We ran r2SCAN+rVV10 on a 3-atom Mo cluster on hydroxylated monoclinic HfO2(-111), with 2.3 terminal OH and 2.3 bridging OH per nm² (lowest form found, unreacted with the surface) (remark: this method missed its lab check; the intact adatom is only metastable) and found that its energy released per atom when isolated adatoms aggregate into the cluster (positive if exothermic) is 1.61 eV and its dissociation energy for loss of one atom as an isolated adatom is 2.43 eV.

We ran RPBE on an adsorbed indium cluster of 6 atoms on clean distorted cubic TaN(100) (lowest-energy isomer identified, without surface reaction) (remark: the same calculation in r2SCAN+rVV10 missed its lab check; a soft, vacancy-free slab, unlike the real crystal) and found that its energy released per atom when isolated adatoms aggregate into the cluster (positive if exothermic) is 0.28 eV, its dissociation energy for loss of one atom as an isolated adatom is 0.47 eV, its cluster binding energy per atom with respect to atoms in vacuum (> 0 if bound) is 1.92 eV, its energy cost of dividing into two surface-bound clusters with 4 and 2 atoms is 0.37 eV and its energy cost of dividing into two surface-bound clusters with 3 and 3 atoms is 0.38 eV.

We ran HSE06+D3(BJ)//r2SCAN+rVV10 on a 2-atom Sn cluster on bare wurtzite ZnO(10-10) (lowest form found, unreacted with the surface) (remark: the same calculation in r2SCAN+rVV10 missed its lab check; rests on an intact structure that is metastable against reacting with the surface) and found that its energy released per atom when isolated adatoms aggregate into the cluster (positive if exothermic) is 0.61 eV and its dissociation energy for loss of one atom as an isolated adatom is 1.21 eV.

When a 3-atom bismuth cluster on the bare (0001) face of β-Si3N4 (lowest-energy isomer identified, without surface reaction) is calculated with PBEsol (remark: the same calculation in r2SCAN+rVV10 missed its lab check; the surface is metastable, as it has a lower form), the energy released per atom when isolated adatoms aggregate into the cluster (positive if exothermic) is 0.77 eV, the dissociation energy for loss of one atom as an isolated adatom is 1.07 eV and the cluster binding energy per atom with respect to atoms in vacuum (> 0 if bound) is 3.85 eV.

We ran rev-vdW-DF2 on a 6-atom Zn cluster on bare InP(110) (lowest form found, unreacted with the surface) (remark: the same calculation in r2SCAN+rVV10 missed its lab check; the intact adatom is only metastable; the flat form isn't level) and found that its energy released per atom when isolated adatoms aggregate into the cluster (positive if exothermic) is 0.00 eV and its dissociation energy for loss of one atom as an isolated adatom is 0.13 eV.

We ran r2SCAN+rVV10 on Ni3/H-Si(111), with one H on every top Si atom (lowest-energy configuration found, surface reaction allowed) (remark: this method missed its lab check; an atom lies within the surface; includes the cost of raising sunken adatoms to the surface; it reacts with the surface, and a lower structure may well be missing) and found that its energy released per atom when isolated adatoms aggregate into the cluster (positive if exothermic) is 0.12 eV.

When a 2-atom Nb cluster on Ru(0001) covered by a full monolayer of H in fcc hollow sites (lowest-energy isomer identified, without surface reaction) is calculated with PBEsol (remark: the same calculation in r2SCAN+rVV10 missed its lab check; rests on an intact structure that is metastable against reacting with the surface), the energy released per atom when isolated adatoms aggregate into the cluster (positive if exothermic) is -0.21 eV, the dissociation energy for loss of one atom as an isolated adatom is -0.41 eV and the formation energy per metal atom (reference: bulk metal) is 1.81 eV.

We ran PBEsol on Re3/Cu(100) (lowest-energy isomer identified, without surface reaction) (remark: the same calculation in r2SCAN+rVV10 missed its lab check) and found that its energy released per atom when isolated adatoms aggregate into the cluster (positive if exothermic) is 1.88 eV, its dissociation energy for loss of one atom as an isolated adatom is 2.47 eV, its formation energy per metal atom (reference: bulk metal) is 2.95 eV and its cluster binding energy per atom with respect to atoms in vacuum (> 0 if bound) is 5.83 eV.

We ran rev-vdW-DF2 on a 3-atom Al cluster on monolayer MoSe2 (lowest form found, unreacted with the surface) (remark: the same calculation in r2SCAN+rVV10 missed its lab check) and found that its energy released per atom when isolated adatoms aggregate into the cluster (positive if exothermic) is 0.37 eV, its dissociation energy for loss of one atom as an isolated adatom is 0.73 eV, its formation energy per metal atom (reference: bulk metal) is 1.61 eV and its cluster binding energy per atom with respect to atoms in vacuum (> 0 if bound) is 1.74 eV.